| Compound | Case | Method | Remark | per-cell infrared absorption intensity summed over x and y in the surface plane [km/mol] |
|---|---|---|---|---|
| Q³ α-cristobalite SiO₂(101) surface (4.9 SiOH nm⁻²) | band of the Si-O stretch of OH bonded to Hf and Si (one mode per cell) at the reacting site after the step O-H* + HfCl4 → O-HfCl3* + HCl, cell covering 1.6 square nanometres | PBEsol | not checked against measurements; the product may have lower forms; less sure, as it couples to atoms that were held; rough, from few k-points | 440 |